First-principles data

| formula | system | theory | remark | result |
|---|---|---|---|---|
| the reaction Rh(hfac)* + H* → Rh* + Hhfac* on Rh(211) | Hhfac: hexafluoroacetylacetone (enol), hfac: hexafluoroacetylacetonate | harmonic transition-state theory on rev-vdW-DF2 | this method missed its lab check on barriers; the saddle is only one stage's, and another may be higher; DFT didn't follow the whole path | lg(k$_{f}$/s⁻¹) at 200 °C, site-normalised, unit coverages 3.0; lg(k$_{f}$/s⁻¹) at 300 °C, site-normalised, unit coverages 4.9; lg(k$_{f}$/s⁻¹) at 400 °C, site-normalised, unit coverages 6.2; log₁₀(k_−1/s⁻¹), reverse step, per site with θ = 1 for each reacting adsorbate, T = 300 °C 7.8 |
| the reaction cyclo[C(CHCH2)CHCHCHCHCH]* + O* → cyclo[C(CHCH)CHCHCHCHCH]* + OH* on Mo(110) | - | harmonic transition-state theory on optB88-vdW//rev-vdW-DF2 | the same calculation in rev-vdW-DF2 missed its lab check on barriers | lg(k$_{f}$/s⁻¹) at 200 °C, site-normalised, unit coverages -1.0; lg(k$_{f}$/s⁻¹) at 300 °C, site-normalised, unit coverages 1.4; lg(k$_{f}$/s⁻¹) at 400 °C, site-normalised, unit coverages 3.2; log₁₀(k_−1/s⁻¹), reverse step, per site with θ = 1 for each reacting adsorbate, T = 300 °C 8.7 |
| reaction Ru(Me-amd)* → Ru(CH3NC(CH3)NCH2)* + H* on Ru(0001) | Me-amd: N,N'-dimethylacetamidinate | harmonic transition-state theory on r2SCAN+rVV10//rev-vdW-DF2 | the same calculation in rev-vdW-DF2 missed its lab check on barriers | log10 of the forward rate coefficient in s⁻¹ at 200 °C 11.2; log10 of the forward rate coefficient in s⁻¹ at 300 °C 11.4; log10 of the forward rate coefficient in s⁻¹ at 400 °C 11.6; log₁₀(k_−1/s⁻¹), reverse step, per site with θ = 1 for each reacting adsorbate, T = 300 °C 5.4 |
| splitting of surface-bound N$_{2}$H$_{4}$ into surface-bound NH$_{2}$NH and one hydrogen adatom on iridium (111) precovered with methylcyclopentadienyl at an areal density of 1.9 nm⁻² | surface cell area 1.61 nm² | harmonic transition-state theory on RPBE//rev-vdW-DF2 | - | log10 of the forward rate coefficient in s⁻¹ at 200 °C 4.8; log10 of the forward rate coefficient in s⁻¹ at 300 °C 6.0; log10 of the forward rate coefficient in s⁻¹ at 400 °C 6.9; log₁₀(k_−1/s⁻¹), reverse step, per site with θ = 1 for each reacting adsorbate, T = 300 °C 6.9 |